First-principles data

Compound	Symmetry	System	Theory	Remark	Result
Ba7CaW16O48	C2/m	-	r2SCAN+U	the magnetic order is undecided	magnetic moment per atom 0.22 μ_B/atom
monoclinic GaMg2PN4	Pc, No. 7	-	r2SCAN+rVV10	-	calculated density 3.90 g/cc; formation energy ΔEcp relative to the most competing phases -3 meV per atom; energy of cohesion 4.73 eV atom⁻¹
monoclinic Mo12ScGd7O48	Cm, No. 8	-	r2SCAN	-	cell volume per atom 17.0 Å³ per atom
BaCu2GeS4	P3121	(10-14) surface	the study of adsorption in HSE06+D4 (starting from r2SCAN+rVV10's structures)	-	ΔE_H* (HSE06+D4) -1.45 eV
trigonal HgPbB4C16N16	P-3m1, No. 164	-	HSE06+D3	-	heat of formation 0.37 eV atom⁻¹
rhombohedral PdBa4O6	R-3c, No. 167	-	DD-RSH-CAM with spin-orbit coupling	-	computed DD-RSH-CAM minimum direct gap minus fundamental gap 0.01 eV
rhombohedral Pt3La2Si	R-3m, No. 166	-	r2SCAN	-	cell volume per atom 19.5 Å³ per atom
rhombohedral Hg2Ti5C3	R-3m, No. 166	(01-18) surface plane	r2SCAN	-	surface energy 1.94 J/m²
Al2CS	I-42d	-	HSEsol	-	magnetic moment per atom 0.00 μ_B/atom
hexagonal ZnPrGe	P6_3/mmc, No. 194	(10-14) surface plane	r2SCAN	-	workfunction 3.62 eV
α-gallium orthoarsenate	-	-	HSE06 with spin-orbit coupling where it matters, at 300 K	-	m*_DOS,e (HSE06) 0.43 mₑ
orthorhombic Zn3LaAs3	Pnma, No. 62	-	r2SCAN	-	r2SCAN electronic dielectric constant 15.34
SrPdF4	I4/mcm	-	HSE06	-	computed band gap 3.65 eV
La8Ir24AuGa15	Cmm2	(110) surface	r2SCAN	-	surface energy 1.57 J/m²
triclinic MoBiO4	P-1, No. 2	-	HSE06	-	computed band gap 2.28 eV
Zn2Sn2SbP3	C2	-	HSE06	-	computed band gap 1.02 eV
cubic Ni2CuO4	Fd-3m, No. 227	-	r2SCAN	-	heat of formation -1.00 eV atom⁻¹
monoclinic PbCaK2O4	P2/m, No. 10	-	r2SCAN+rVV10	-	bulk elastic modulus 82 GPa
tetragonal Ni2Fe3	P4/mmm, No. 123	-	r2SCAN	-	heat of formation -0.07 eV atom⁻¹
trigonal Al3Pt2	P-3m1, No. 164	(0001) surface plane, slab: large	RPBE	-	RPBE adsorption energy of H 0.04 eV
tetragonal BiAcOTe2	P4/nmm, No. 129	-	optB86b-vdW	-	heat of formation -1.61 eV atom⁻¹
hexagonal Sc4SbS3	P6_3/mmc, No. 194	(10-12) surface plane	r2SCAN	-	workfunction 3.65 eV
YNi2Ga	P63/mmc	(10-13) surface, no spin	r2SCAN+rVV10	-	workfunction 3.80 eV
V5Si3	I4/mcm	(213) surface	r2SCAN	-	workfunction 4.38 eV